* β-Si3N4(0001) with NH2 at 6.0 × 10¹⁴ cm⁻² and NH at 6.0 × 10¹⁴ cm⁻², reaction N-Si(SiCl3)Cl2* + NH2 → N-Si(SiCl3)Cl(NH2)* + Cl (ligand's substitution by a radical; following N-H* + Si2Cl6 → N-Si(SiCl3)Cl2* + HCl; the grafted Si is bonded to one NH of the surface; SiCl3 = trichlorosilyl), 1.50 nm² cell: rev-vdW-DF2//r2SCAN+rVV10 (remark: not checked against measurements) reaction energy (from the separated reactants to the separated products) 0.00 eV
* a-In-Ga-O (cation ratio In:Ga = 1:1), O atom (bonded to 3 Ga; 2.60 Å from the defect) at interstitial H (charge -1; as a hydroxyl; nearest metals Ga at 2.3 Å, In at 2.6 Å, In at 2.7 Å, Ga at 2.7 Å and Ga at 2.7 Å): r²SCAN (remark: not checked against measurements; a learned potential made the glass; metals trap two of the electrons, and in HSE06 such forms are almost never as stable as charge +1; includes a lasting rearrangement of the glass; without the cell's charged background, about 0.2 eV higher per unit of positive charge; with the core hole its sign may differ) initial-state O 1s binding-energy shift (relative to its element's mean in the defect-free film) -0.66 eV, initial-state O 1s binding-energy shift (relative to the same atom without the defect) -0.17 eV
* a shorted capacitor of tetragonal (P4mm) PbTiO3 (001) between Ir(001) electrodes, 16 cation planes thick, ending in TiO2 below and PbO above, fcc Ir strained to fit the film, abrupt single-domain model, polarized away from the top interface: r2SCAN+rVV10 (remark: the same calculation in HSE06 missed its lab check; carriers spilled into the film in r2SCAN+rVV10, so barriers and fields reflect a pinned band edge, not the interface) electron barrier (interface that the polarization points away from) 0.72 eV, electron barrier (interface that the polarization points toward) -0.49 eV, hole barrier (interface that the polarization points away from) 1.26 eV, hole barrier (interface that the polarization points toward) 2.47 eV
* zinc blende GaAs (F-43m, No. 216), Si_Ga–Va_Ga center, charge -2, Cs symmetry, local vibrational mode: the 3rd highest of 3: r²SCAN isotope shift of the harmonic wavenumber (³⁰Si in place of ²⁸Si at the defect's Si) -9.6 cm-1
* normal Si-O bond in the near-interface region of the HfSiO4/Si(001) stack, 0.1 Å into the Si from interface 1, the upper (001) face of Si against HfSiO4, total charge 0, reaction: Si-O + H2 → Si-H + H-O: r2SCAN+rVV10 (remark: one path at one site in one model; not checked against measurements) forward barrier 2.18 eV, reverse barrier 1.04 eV, reaction energy (final less initial state) 1.14 eV
* wet-etch step in which HF in water breaks the Ge-O bond of the GeO2 cluster model Ge(OH)3-OGe(OH)3, 1 further explicit water, etchant at 1 mol/L, associative path: r2SCAN-D4/SMD//B3LYP-D4 (remark: this method missed its lab check) Gibbs energy barrier at 25 °C (largest rise from the reactants or any minimum reached first) 24.7 kJ/mol, log10 of the Eyring rate per bond in s⁻¹ (25 °C, 1 mol/L of etchant) 8.5
* the gas-phase reaction MoCl5 + Si(OH)(NH2)3 → Mo(OSi(NH2)3)Cl4 + HCl, second reactant: a molecular model of a silanol on nitride; surface modeled: silicon nitride: transition-state theory with Eckart tunneling on ωB97M-V//ωB97X-D3(BJ) (remark: not checked against measurements; another of the model's groups binds in the highest saddle, which may lie too low; overstated, as the saddle lies below the reactants) log10 of the reaction probability per collision (100 °C, high-pressure limit) -2.4, log10 of the reaction probability per collision (200 °C, high-pressure limit) -3.5, log10 of the reaction probability per collision (300 °C, high-pressure limit) -4.3, log10 of the reaction probability per collision (400 °C, high-pressure limit) -4.7
* clean Ti(0001), ordered monolayer of the thiol C12H26S (R-SH → RS* + ½ H2, R = dodecyl), 4.49 molecules per nm², 1 per cell: rev-vdW-DF2 (remark: not checked against measurements; r2SCAN+rVV10's magnetism here may be an artefact) work function of the uncoated surface 4.58 eV
* hydroxylated m-HfO2(-111) (2.3 terminal OH and 2.3 μ-OH per nm²), band of the rock of CH3 bonded to C (mixed with the twist of CH2 bonded to Al and C; wag of CH2 bonded to Al and C; the lower in wavenumber of 2 such; 4 modes per cell) at the reacting site after the step O-H* + AlEt3 → O-AlEt2* + C2H6, 1.3 nm² cell: GGA-PBEsol (remark: such values missed their lab check in r2SCAN+rVV10; the product may have lower forms) harmonic wavenumber (intensity-weighted mean) 906 cm-1
* initially bare Rh(111), after adsorbing 1.3 Cl per nm², 0.75 nm² cell: rev-vdW-DF2//r2SCAN+rVV10 (remark: its electronic state is in doubt; r2SCAN+rVV10 missed its lab check on level shifts; r2SCAN+rVV10's magnetism here may be an artefact) work function 5.36 eV, change in work function from the unmodified surface -0.09 eV
* wurtzite GaN (P6_3mc, No. 186), Mg_Ga–Be_i center, charge +1, Cs symmetry, local vibrational mode: the 6th highest of 8, in a phonon gap: r²SCAN (remark: its lab check passed, but had no case like this) harmonic wavenumber 469 cm-1
* aqueous Si-N scission with the HF/H3O⁺ pair as the etchant (SiF3-N(CH3)SiH3 cluster for SiCN), 3 further explicit waters, etchant at 1 mol/L, its parts already together, associative path: ωB97M-V/SMD//B3LYP-D4 (remark: this method missed its lab check; no saddle was found, so a constrained structure stands in for it) electronic energy of the third transition state relative to the separated reactants (Si-N breaks) -53.6 kJ/mol
* antiferrodistortive SrTiO3, Mg_Ti–Va_O center, charge 0, on the O site with 2 Ti at 1.96 Å and 4 Sr at 2.76 Å, atom: Ti with 5 O at 1.78 to 1.94 Å, 2.1 Å from the defect: HSE06 ΔSCF on r2SCAN geometries (remark: such values missed their lab check, which had only other elements) core-level Ti 2p binding-energy shift (relative to the perfect crystal) -0.37 eV
* amorphous Zn2SiO4, reaction Zn-O + CH3OH → Zn-OCH3 + H-O of one molecule with one Zn-O bond, at one 2.01 Å bond picked as typical, with the attacked Zn bonded to 4 O, and the leaving O to 1 Si and 3 Zn at angles of 95°, 123° and 135° to the bond: transition-state theory on r2SCAN+rVV10 (remark: not checked against measurements; a learned potential made the glass; other bonds change too; the search is unsure in glasses with a metal; includes the molecule's move from another atom, where it may react more easily; no tunnelling or back reaction) log10 of the rate constant in s⁻¹ (once the molecule is beside the bond, 400 °C) 0.5, log10 of the rate constant in s⁻¹ (once the molecule is beside the bond, 900 °C) 5.7
* a-In-Zn-O (cation ratio In:Zn = 1:5), In atom (neighbours O at 2.17, 2.18, 2.18, 2.20, 2.22 and 2.29 Å; nearest metal Zn at 3.15 Å), defect-free, quenched sample 4: r²SCAN (remark: not checked against measurements; a learned potential made the glass) initial-state In 1s binding-energy shift (relative to its element's mean in the defect-free film) -0.28 eV
* α-Al2O3 (R-3c), interstitial Al, net spin 0 μB at charge +1 and 1 μB at charge 0, in a metastable form at charge +1: HISS (remark: a lower electronic state was found; from an extrapolated curve; such barriers missed their lab check, and real ones can be far lower) classical capture barrier from the configuration-coordinate curves (electron capture at charge +1) 0.12 eV, Marcus capture barrier (electron capture at charge +1) 0.09 eV